clean Cu(111) surface, surface Cu atom (bonded to 9 Cu, and to I and Sn of the adsorbate; level with the adsorbate-free surface's top heavy atom; one of 2 alike) beside reacted SnI4 (split into I2Sn (on Cu) and 2 × I (on Cu)), adsorption density 1.14 nm⁻²
functional: r2SCAN+rVV10
remark: other products may be lower
shortest Cu–Cu bond: 2.49 Å
d_max(Cu–Cu): 2.54 Å
interatomic distance of the Cu-I bond (substrate to adsorbate): 2.77 Å
interatomic distance of the Cu-Sn bond (substrate to adsorbate): 2.88 Å